Calculated properties

Rb2PtSe2 (space group Immm, orthorhombic) by r²SCAN+rVV10 → rms atomic displacement of rubidium per Cartesian direction at 0 K 0.053 angstrom, rms atomic displacement of platinum per Cartesian direction at 0 K 0.033 angstrom, rms atomic displacement of selenium per Cartesian direction at 0 K 0.044 angstrom
NbO(AsO4) (space group P4/n, tetragonal) by r2SCAN meta-GGA → rms atomic displacement of niobium per Cartesian direction at 0 K 0.032 angstrom, rms atomic displacement of arsenic per Cartesian direction at 0 K 0.034 angstrom, rms atomic displacement of oxygen per Cartesian direction at 0 K 0.059 angstrom